First-principles data

formula; case; theory; remark; result
reaction Ru(Me-amd)2(CO)2* → Ru(CH3NC(CH3)NCH2)(Me-amd)(CO)2* + H* on Ru(0001) precovered with 23.9 B per nm²; 1.59 nm² cell, Me-amd: N,N'-dimethylacetamidinate; rev-vdW-DF2; "this method missed its lab check on clean surfaces' barriers; the surface itself rearranges; the saddle has no imaginary mode on a rigid slab; the search may have missed a lower arrangement of the layer"; ETS − EIS, with the adsorbed reactant as initial state 0.81 eV
CH3N(CH)CH2CH2N(CH3)CH3(ads) → CH3N(CH3)CH2CH2NCH3(ads) + CH(ads) on Ni2Al3(10-11) with Al termination; -; optB88-vdW//rev-vdW-DF2; the same calculation in rev-vdW-DF2 missed its lab check; ETS − EIS, with the adsorbed reactant as initial state 0.78 eV
the reaction CH3C(O)2CHC(CH3)O* → CH3C(CH)O* + CH3C(O)O* on Pt(111); -; r²SCAN+rVV10//rev-vdW-DF2; the same calculation in rev-vdW-DF2 missed its lab check; ETS − EIS, with the adsorbed reactant as initial state 0.16 eV
(CH3)3CNH2* → CH3C(CH2)(CH3)NH2* + H* on Mo(110) already carrying 2.9 × 10¹⁴ (CH3)3CN/cm²; supercell area of 1.75 nm²; rev-vdW-DF2; this method missed its lab check on clean surfaces' barriers; "ETS − EIS, with the adsorbed reactant as initial state 0.79 eV; apparent activation energy relative to the gas-phase reactant 0.37 eV"
reaction Ir(C2H4)2(acac)* → Ir(C2H4)(acac)* + C2H4* on Ir(111) precovered with 5.6 CO per nm²; 1.61 nm² cell, acac: acetylacetonate; r²SCAN+rVV10//rev-vdW-DF2; the same calculation in rev-vdW-DF2 missed its lab check on clean surfaces' barriers; "ETS − EIS, with the adsorbed reactant as initial state 0.66 eV; apparent activation energy relative to the gas-phase reactant -1.59 eV"
reaction Rh(acac)(cod)* → Rh(cod)* + acac* on Rh(111) precovered with 23.5 B per nm²; 1.57 nm² cell, acac: acetylacetonate, cod: 1,5-cyclooctadiene; rev-vdW-DF2; "this method missed its lab check on clean surfaces' barriers; the surface itself rearranges; an adsorbed state may be short-lived; the layer has a lower arrangement that the search missed; the barrier may be far too high, as the path may not begin at the reactant's lowest pose; the saddle has no imaginary mode on a rigid slab; the search may have missed a lower arrangement of the layer; DFT didn't follow the whole path; the saddle is mainly another motion than the bond's breaking"; ETS − EIS, with the adsorbed reactant as initial state 0.47 eV
the reaction PH* → H* + P* on Al-terminated NiAl(100); -; r²SCAN+rVV10//rev-vdW-DF2; the same calculation in rev-vdW-DF2 missed its lab check; ETS − EIS, with the adsorbed reactant as initial state 0.88 eV
release of N,N'-dimethylacetamidinate from adsorbed Al(Me-amd)(C2H5) as Me-amd*, leaving Al(C2H5)*, on Al/Ru-terminated RuAl(110); Me-amd: N,N'-dimethylacetamidinate; r²SCAN+rVV10//rev-vdW-DF2; "the same calculation in rev-vdW-DF2 missed its lab check; the slab's lower magnetic state isn't used"; ETS − EIS, with the adsorbed reactant as initial state 0.32 eV